Calculated properties

crystal & space group & system & functional & result & lab value \\
\hline
Cd4Hg3S6Se & R3m & - & Stillinger-Weber (force field) & c$_{44}$ 28.63 GPa; VRH Poisson's ratio 0.283; longitudinal wave velocity of the polycrystalline aggregate 4.120 km s⁻¹; polycrystalline shear wave velocity 2.268 km s⁻¹; Debye temperature Θ$_{D}$ from the average sound velocity 256.2 K & - \\
Cu$_{3}$GaTe$_{4}$ & I-42m & - & PET-OMat-S (machine-learned potential) & c$_{44}$ 11.99 GPa; VRH Poisson's ratio 0.421; longitudinal wave velocity of the polycrystalline aggregate 3.229 km s⁻¹; polycrystalline shear wave velocity 1.196 km s⁻¹; Debye temperature Θ$_{D}$ from the average sound velocity 135.2 K & - \\
AlIn$_{4}$P$_{4}$Sb & R3m & - & MACE-MPA-0 (machine-learned potential) & c$_{44}$ 21.25 GPa; VRH Poisson's ratio 0.329; estimated Vickers hardness (empirical correlation) 3.737 GPa; longitudinal wave velocity of the polycrystalline aggregate 4.635 km s⁻¹; polycrystalline shear wave velocity 2.341 km s⁻¹; Debye temperature Θ$_{D}$ from the average sound velocity 260.8 K & - \\
AuY$_{2}$Zn & Fm-3m & - & BLYP & c$_{44}$ 31.67 GPa; VRH Poisson's ratio 0.339; longitudinal wave velocity of the polycrystalline aggregate 3.635 km s⁻¹; polycrystalline shear wave velocity 1.792 km s⁻¹; Debye temperature Θ$_{D}$ from the average sound velocity 208.2 K & - \\
Mg$_{2}$Nb$_{2}$Sc & I4/mmm & in the unit cell of Mg$_{2}$Hf$_{2}$Sc & SevenNet-0 (machine-learned potential) & c$_{44}$ 17.15 GPa; VRH Poisson's ratio 0.383; longitudinal wave velocity of the polycrystalline aggregate 3.970 km s⁻¹; polycrystalline shear wave velocity 1.728 km s⁻¹; Debye temperature Θ$_{D}$ from the average sound velocity 205.2 K & - \\
Cd$_{2}$Fe$_{3}$Ge & R-3m & - & PET-OMat-S (machine-learned potential) & c$_{44}$ 41.47 GPa; VRH Poisson's ratio 0.308; longitudinal wave velocity of the polycrystalline aggregate 4.247 km s⁻¹; polycrystalline shear wave velocity 2.238 km s⁻¹; Debye temperature Θ$_{D}$ from the average sound velocity 300.5 K & - \\
BaNiTe2O8 & R-3 & - & SevenNet-0 (machine-learned potential) & c$_{44}$ 15.68 GPa; VRH Poisson's ratio 0.336; longitudinal wave velocity of the polycrystalline aggregate 3.375 km s⁻¹; polycrystalline shear wave velocity 1.678 km s⁻¹; Debye temperature Θ$_{D}$ from the average sound velocity 225.9 K & - \\
B$_{2}$Nb & P6$_{3}$/mmc & in the unit cell of WB$_{2}$ & PET-OMAD-S (machine-learned potential) & c$_{44}$ 245.6 GPa; VRH Poisson's ratio 0.215; longitudinal wave velocity of the polycrystalline aggregate 9.655 km s⁻¹; polycrystalline shear wave velocity 5.819 km s⁻¹; Debye temperature Θ$_{D}$ from the average sound velocity 918.4 K & unstrained B2Nb (P6/mmm): Debye temperature 720 K (300 K) \\